O at the coincidence interface of Cu(111) with Ti-terminated TiN(111), one solute atom per 0.66 nm², matched at 4:3 surface cells, rotated by 30°, TiN strained by -2.4% and -2.4% / DFT (r2SCAN) (remark: this method missed its lab check; an idealized interface, with no sites tried inside the TiN; the conductor would break within itself first) / ΔW_sep per solute atom (Rice-Wang), solute on the Cu fracture surface, negative for embrittlement: 1.20 eV / ΔW_sep per unit area, solute staying with the Cu slab on separation: 0.29 J/m2
solute O at the Σ9 (111)/(1̄1̄5) asymmetric grain boundary ([11̄0] tilt axis) in fcc copper, solute coverage of one atom per 1.00 nm² / DFT-PBEsol (remark: only its sign in r2SCAN was checked against measurements) / change in ideal work of separation per segregant atom, Rice-Wang thermodynamic model, segregant at its most favourable site on either fracture surface (negative if embrittling): -1.58 eV
Cu on an Al site at the Σ9 (221)[11̄0] symmetric tilt grain boundary of CsCl-structured RuAl, solute coverage of one atom per 0.80 nm² / DFT (r2SCAN) (remark: not checked against measurements) / change in ideal work of separation per segregant atom, Rice-Wang thermodynamic model, segregant at its most favourable site on either fracture surface (negative if embrittling): -0.26 eV / change in work of separation per unit area (solute at its most stable site on either fracture surface): -0.05 J/m2 / surface binding energy of the solute with respect to a substitutional site in bulk RuAl, most stable site on either fracture surface, negative for binding: -0.63 eV
S at the Ir(111)/bcc Ta(110) coincidence interface, one solute per 0.77 nm² of interface, lattice-matched at 6:5 surface cells with a 19.5° twist, mismatch strain of 0.8% and -1.3% taken up by Ta / DFT-PBEsol (remark: the same calculation in r2SCAN missed its lab check; an idealized interface, with no sites tried inside the Ta; the conductor would break within itself first) / ΔW_sep per solute atom (Rice-Wang), solute on the Ta fracture surface, negative for embrittlement: -4.27 eV
Mo substituting for Ni at the Σ3 (112)[1-10] symmetric tilt grain boundary in CsCl-type NiAl, one solute atom per 0.80 nm² / DFT-PBEsol (remark: not checked against measurements) / Rice-Wang change in work of separation per solute atom, solute left in its as-cleaved position (negative if embrittling): 0.65 eV
Cu substituting for Co at the coincidence interface of B20 CoSi(001) with Ti-terminated TiN(111), one solute atom per 1.15 nm², matched at 6:15 surface cells, rotated by 0°, TiN strained by 1.5% and -2.4% / DFT-PBEsol (remark: the same calculation in r2SCAN missed its lab check; an idealized interface, with no sites tried inside the TiN; the interface was relaxed in a higher electronic state; the conductor would break within itself first) / Rice-Wang embrittlement energy per solute atom, signed negative for embrittlers and positive for cohesion enhancers, solute ending up on the CoSi fracture surface: -0.45 eV
niobium at the coincidence-lattice interface of copper (111) with the (0001) face of β-phase Si₃N₄, one impurity atom per 0.50 nm², near-coincidence match of 9:1 surface cells, in-plane rotation 0°, misfit accommodated by straining Si₃N₄ -0.3% and -0.3% / DFT-PBEsol (remark: the same calculation in r2SCAN missed its lab check; an idealized interface, with no sites tried inside the Si3N4; the conductor would break within itself first; the fracture surfaces are metastable; includes a transfer of charge that parted faces wouldn't have) / Rice-Wang embrittlement energy per solute atom, signed negative for embrittlers and positive for cohesion enhancers, solute ending up on the Si₃N₄ fracture surface: -0.80 eV
Al at the coincidence interface of Mo(001) with TiN(001), one solute atom per 0.79 nm², matched at 8:9 surface cells, rotated by 45°, TiN strained by -0.7% and -0.7% / RPBE (remark: the same calculation in r2SCAN missed its lab check; an idealized interface, with no sites tried inside the TiN) / Rice-Wang embrittlement energy per solute atom, signed negative for embrittlers and positive for cohesion enhancers, solute ending up on the TiN fracture surface: 2.59 eV
Mg at the coincidence interface of Mo(110) with Ru(0001), one solute atom per 1.05 nm², matched at 15:16 surface cells, rotated by 24.7°, Ru strained by 3% and 0.9% / RPBE (remark: the same calculation in r2SCAN missed its lab check; an idealized interface, with no sites tried inside the Ru) / ΔW_sep per solute atom (Rice-Wang), solute on the Ru fracture surface, negative for embrittlement: -1.02 eV
N solute atom in the Σ9 (114)/[11̄0] symmetric tilt GB of face-centred cubic Rh, solute coverage of one atom per 1.23 nm² / RPBE (remark: only its sign in r2SCAN was checked against measurements; the fracture surfaces are metastable) / change in ideal work of separation per segregant atom, Rice-Wang thermodynamic model, segregant at its most favourable site on either fracture surface (negative if embrittling): -1.32 eV
H at the Rh/TaN coincidence phase boundary, (111) plane of Rh against the N-terminated (0001) plane of WC-type TaN, one impurity atom per 1.00 nm², near-coincidence match of 16:13 surface cells, in-plane rotation 13.9°, misfit accommodated by straining TaN 1.5% and 1.5% / DFT (r2SCAN) (remark: this method missed its lab check; an idealized interface, with no sites tried inside the TaN; the host has moments that may be an artifact; the fracture surfaces are metastable) / ΔW_sep per solute atom (Rice-Wang), solute on the Rh fracture surface, negative for embrittlement: -0.68 eV / ΔW_sep per unit area, solute staying with the Rh slab on separation: -0.11 J/m2
zinc at the [11̄0] tilt Σ3 (111) symmetric coincidence-site-lattice grain boundary in BCC Mo, solute coverage of one atom per 0.69 nm² / DFT (r2SCAN) (remark: only its sign was checked against measurements) / change in ideal work of separation per segregant atom, Rice-Wang thermodynamic model, segregant at its most favourable site on either fracture surface (negative if embrittling): -0.77 eV / change in work of separation per unit area (solute at its most stable site on either fracture surface): -0.18 J/m2
Ti at the coincidence-site interface formed by Cu(111) and wurtzite-type AlN(0001̄) with N termination, one impurity atom per 0.72 nm², near-coincidence match of 13:9 surface cells, in-plane rotation 13.9°, misfit accommodated by straining AlN -2.2% and -2.2% / DFT-PBEsol (remark: the same calculation in r2SCAN missed its lab check; an idealized interface, with no sites tried inside the AlN; the fracture surfaces are metastable; the conductor would break within itself first) / ΔW_sep per solute atom (Rice-Wang), solute on the Cu fracture surface, negative for embrittlement: 1.69 eV
Nb at the coincidence interface of Mo(110) with Ta-terminated WC-type TaN(0001), one solute atom per 1.05 nm², matched at 15:14 surface cells, rotated by 0.4°, TaN strained by 1.4% and -0.7% / RPBE (remark: the same calculation in r2SCAN missed its lab check; an idealized interface, with no sites tried inside the TaN) / ΔW_sep per solute atom (Rice-Wang), solute on the Mo fracture surface, negative for embrittlement: -0.20 eV
hcp-Ru STGB (101̄1)[12̄10] with O solute, solute coverage of one atom per 0.66 nm² / RPBE (remark: only its sign in r2SCAN was checked against measurements) / Rice-Wang change in work of separation per solute atom, solute left in its as-cleaved position (negative if embrittling): -3.23 eV
Zr at the metal/ceramic-type coincidence boundary joining Cu(111) to the Si-terminated (111) face of 3C-SiC, one impurity atom per 0.72 nm², near-coincidence match of 13:9 surface cells, in-plane rotation 13.9°, misfit accommodated by straining SiC -1.4% and -1.4% / RPBE (remark: the same calculation in r2SCAN missed its lab check; an idealized interface, with no sites tried inside the SiC; the conductor would break within itself first; includes a transfer of charge that parted faces wouldn't have) / Rice-Wang embrittlement energy per solute atom, signed negative for embrittlers and positive for cohesion enhancers, solute ending up on the SiC fracture surface: 0.55 eV